{"formula": "Mg2Sn2AsP3", "sg": "C2", "xc": "r2SCAN + spin-orbit coupling", "undoped carriers of each sign (900 K) [per cm³]": 2.5e+15}
{"formula": "Y2FeSbO7", "sg": "Imma", "xc": "r2SCAN+U", "rms displacement along one axis at 298 K (Y) [Å]": 0.079, "rms displacement along one axis at 298 K (Fe) [Å]": 0.063, "rms displacement along one axis at 298 K (Sb) [Å]": 0.049, "rms displacement along one axis at 298 K (O) [Å]": 0.075}